With ωB97M-V//ωB97X-D3(BJ), we obtain for the gas-phase dissociation SeMe(OSiMe3)⁻ → SeMe + OSiMe3⁻ (remark: not checked against measurements) an E_diss at 0 K of 0.59 eV.
With ωB97M-V//ωB97X-D3(BJ), we obtain for the gas-phase dissociation AsH(NEt2)2⁻ → AsH(NEt2) + NEt2⁻ (remark: not checked against measurements; the ion is at best metastable) an E_diss at 0 K of 0.98 eV.
With ωB97M-V//ωB97X-D3(BJ), we obtain for the gas-phase dissociation WCl5(NiPr2)⁺ → WCl5⁺ + NiPr2 (remark: not checked against measurements; the ion is at best metastable) an E_diss at 0 K of 1.98 eV.
Calculations on the gas-phase dissociation CrCp(CO)(NO)⁻ → CrCp(CO)⁻ + NO with ωB97M-V//ωB97X-D3(BJ) (remark: not checked against measurements; spin-contaminated; a structure keeps a stray imaginary mode) yield an E_diss at 0 K of 2.49 eV.
With ωB97M-V//ωB97X-D3(BJ), we obtain for the gas-phase dissociation GeMe2(NMe2)⁺ → GeMe2 + NMe2⁺ (rearranged) (remark: not checked against measurements; a structure keeps a stray imaginary mode) an E_diss at 0 K of 2.01 eV.
Calculations on the gas-phase dissociation MoCl5(thf)⁺ → MoCl5⁺ + THF (thf: tetrahydrofuran) with ωB97M-V//ωB97X-D3(BJ) (remark: not checked against measurements; far from the other functionals) yield an E_diss at 0 K of 1.56 eV.
With ωB97M-V//ωB97X-D3(BJ), we obtain for the gas-phase dissociation AsMe2(OSiMe3)⁺ → AsMe(OSiMe3) + CH3⁺ (remark: not checked against measurements) an E_diss at 0 K of 4.49 eV.
Calculations on the gas-phase dissociation ScCl2(NEt2)⁻ → ScCl2 + NEt2⁻ with ωB97M-V//ωB97X-D3(BJ) (remark: not checked against measurements; unsure, as CCSD(T) disagrees) yield an E_diss at 0 K of 4.27 eV.
With ωB97M-V//ωB97X-D3(BJ), we obtain for the gas-phase dissociation BMe2(acac)⁺ → BMe2 + acac⁺ (rearranged) (acac: acetylacetonato) (remark: not checked against measurements) an E_diss at 0 K of 5.93 eV.
With ωB97M-V//ωB97X-D3(BJ), we obtain for the gas-phase dissociation Zr(OMe)4(NCMe)⁺ → Zr(OMe)4 + MeCN⁺ (NCMe: acetonitrile) (remark: not checked against measurements) an E_diss at 0 K of 4.30 eV.
Calculations on the gas-phase dissociation La(NH2)(NMe2)2⁺ → La(NH2)(NMe2) + NMe2⁺ (rearranged) with ωB97M-V//ωB97X-D3(BJ) (remark: not checked against measurements) yield an E_diss at 0 K of 2.63 eV.
With ωB97M-V//ωB97X-D3(BJ), we obtain for the gas-phase dissociation Mn(OH)(hfac)⁻ → Mn(OH)⁻ + hfac (hfac: hexafluoroacetylacetonato) (remark: not checked against measurements; spin-contaminated) an E_diss at 0 K of 5.66 eV.
With ωB97M-V//ωB97X-D3(BJ), we obtain for the gas-phase fragmentation of precursor ion [Co(CO)2(NO)(NH3)]⁻ (a loose complex) to product ion [Co(CO)2(NH3)]⁻ by neutral loss of NO (remark: not checked against measurements; unsure, as CCSD(T) disagrees; the double hybrid and the other functionals disagree; spin-contaminated) an E_diss at 0 K of 2.47 eV.
With ωB97M-V//ωB97X-D3(BJ), we obtain for the gas-phase dissociation Zr(NMe2)3(OSiH3)⁻ → Zr(NMe2)2(OSiH3) + NMe2⁻ (remark: not checked against measurements; the ion is at best metastable) an E_diss at 0 K of 3.02 eV.
Calculations on the gas-phase dissociation Nb(SiMe3)F4⁻ → NbF4⁻ + SiMe3 with ωB97M-V//ωB97X-D3(BJ) (remark: not checked against measurements) yield an E_diss at 0 K of 2.20 eV.
Calculations on the gas-phase dissociation LaCl3(PMe3)⁻ → LaCl3⁻ + PMe3 with ωB97M-V//ωB97X-D3(BJ) (remark: not checked against measurements) yield an E_diss at 0 K of 0.54 eV.